Simulation summary

A vacancy of La next to interstitial H in hexagonal La2O3 in P-3m1 (charge -2, C1 but nearly Cs symmetry) was studied in RPBE at r2SCAN's lattice, where its bond length H-O (at the defect) equals 0.973 Å.
Within r2SCAN meta-GGA, a vacancy–H defect pair (V_{Al}–Hᵢ) in θ-Al₂O₃ in C2/m, No. 12 (charge -1, Cs symmetry) is found to have a bond length H-O (at the defect) of 0.971 Å, a distance H···O (to the nearest acceptor that the defect's H faces) of 2.131 Å and a net spin moment of 1 μB.